crystal, symmetry, system, theory, remark, result
Ba3GeSe4, P4/mmm, lattice fixed to that of Pb3GeSe4, DFT-PBEsol, -, hole conductivity effective mass (directional harmonic mean) 0.196 m0
Mg2CdZn3O6, P3m1, +2% biaxial strain parallel to (11-20), DFT-PBE, doubtful, hole conductivity effective mass (directional harmonic mean) 1.147 m0
Ba2InTaO6, P4/mmm, -, TPSS, doubtful, hole conductivity effective mass (directional harmonic mean) 0.633 m0
SrSnO2, P4mm, -, rVV10, -, hole conductivity effective mass (directional harmonic mean) 0.699 m0
SnSi3O8, P3m1, -, DFT (r2SCAN), -, hole conductivity effective mass (directional harmonic mean) 2.172 m0
PbFe2ZrO6, R3, "uniaxially strained by +2% along [0001], zero transverse strain", DFT-PBE, -, hole conductivity effective mass (directional harmonic mean) 2.149 m0; max. atomic spin moment m_s 3.758 μB; total energy per atom referenced to zero strain 2.039 meV/atom; uniaxial stress (tension positive) 2.991 GPa
SnGeSe4, -, "sheet, +1.2% biaxial strain in its plane", SCAN, -, hole conductivity effective mass (directional harmonic mean) 0.375 m0
Lu2TaNbO8, P2, -, WC, -, hole conductivity effective mass (directional harmonic mean) 1.905 m0
BaCdFeH6, F-43m, -, DFT-PBEsol, doubtful, hole conductivity effective mass (directional harmonic mean) 6.950 m0
Mg3Zn5O8, P3m1, -1% biaxial strain parallel to (11-20), DFT-PBEsol, -, hole conductivity effective mass (directional harmonic mean) 0.775 m0; total energy per atom referenced to zero strain 1.406 meV/atom; half-trace of the in-plane stress tensor (compression negative) -1.707 GPa
Li2BaMgP2O8, P-3, -, DFT (r2SCAN), doubtful, hole conductivity effective mass (directional harmonic mean) 3.175 m0
Y2In2AlN5, R-3m, -, DFT-PBEsol, -, hole conductivity effective mass (directional harmonic mean) 0.618 m0